We ran PBE+D3(BJ) on an ultrathin sheet of 3R-MoS<sub>2</sub> (2-layer stack) and found that its cleavage energy E<sub>cl</sub> is 0.55 J/m^2.
When Na<sub>3</sub>LiC<sub>2</sub>O<sub>6</sub> in Cm is calculated with PBEsol, the average distance between Na and its 6 nearest neighbours is 2.430 angstrom and the average distance between Li and its 6 nearest neighbours is 2.319 angstrom.
We ran HSE06@PBE on an ultrathin sheet of H<sub>4</sub>CdZnO<sub>4</sub> in P2/m (2-layer stack) and found that its calculated VBM–CBM gap is 3.83 eV.
We ran PBE+D3(BJ) on a neutral Sn-on-S antisite (SnS) (next to 3 Zr) in ZrSnS<sub>2</sub>Te<sub>2</sub> in P3m1 (24-atom cell, μ<sub>i</sub> = μ<sub>i</sub>(pure element)) and found that its ΔE<sub>f</sub> is 2.68 eV.
When CuPt-ordered InAlP<sub>2</sub> is calculated with PET-MAD-S 1.6 (machine-learned potential), the heat of formation is -0.53 eV per atom.
When the (110) face of cubic SrF<sub>2</sub> (d<sub>slab</sub> = 4.1 Å) is calculated with r2SCAN, the surface energy γ is 0.58 J/m^2. In the lab, SrF2 (fluorite, Fm-3m) shows a surface energy of 0.356 J/m² (controlled cleavage).
When a neutral S-site vacancy (VS) (next to 3 Mg and 1 Zn) in MgZn<sub>3</sub>S<sub>2</sub>Se<sub>2</sub> in P3m1 (32-atom cell, μ<sub>i</sub> = μ<sub>i</sub>(pure element)) is calculated with r2SCAN, the ΔE<sub>f</sub> is 4.39 eV.
When a neutral O-site vacancy (v<sub>O</sub>) (1-fold site) in MgV<sub>2</sub>O<sub>6</sub> in Amm2 (calculated in a cell of 36 atoms) is calculated with PBEsol, the average outward displacement of the defect's nearest neighbors is 0.695 angstrom and the greatest distance moved by any host atom is 0.695 angstrom.
When the (010) face of Cd<sub>3</sub>ZnO<sub>4</sub> in C2/m (d<sub>slab</sub> = 6.6 Å) is calculated with PBE, the surface energy γ is 1.03 J/m^2.
When a neutral Mo-on-Te antisite (MoTe) in Mo<sub>2</sub>S<sub>2</sub>SeTe in P3m1 (calculated in a cell of 24 atoms) is calculated with revTPSS, the calculated energy gap between occupied and unoccupied states is 0.000 eV.
We ran r2SCAN on InGa<sub>2</sub>Sb<sub>3</sub> in Cm and found that its volume is 30.9 A^3/atom.
We ran PBE+D3 on the (010) face of BaSeS in Cc (d<sub>slab</sub> = 7.4 Å) and found that its electron affinity (EA) is 2.78 eV.